Computed values

| Crystal | Symmetry | Theory | Result |
|---|---|---|---|
| Br6PbPd | C2/c | r²SCAN+rVV10 | average Bader volume of Pb 24.5 Å^3; average Bader volume of Pd 14.1 Å^3; average Bader volume of Br 32.5 Å^3 |
| Cm2O2(CN2) | P-3m1 | r2SCAN | ⟨V_Bader⟩(Cm) 17.9 Å^3; average Bader volume of C 8.0 Å^3; average Bader volume of O 13.5 Å^3; average Bader volume of N 18.0 Å^3 |